Calculated properties

Calculations on Rh on Sn's site in rutile SnO2 (space group P42/mnm) (charge +1, spin 1, about D2h symmetry, nucleus: Sn with 6 O at 2.06 to 2.07 Å, 4.77 Å from the atom with the most spin, mean of 4 alike) with hybrid DFT (HSE06) (remark: the isotropic part lacks core polarization) yield an isotropic ¹¹⁹Sn hyperfine coupling a of 2.31 MHz and an axial ¹¹⁹Sn hyperfine coupling b (A∥ = a + 2b) of -0.24 MHz.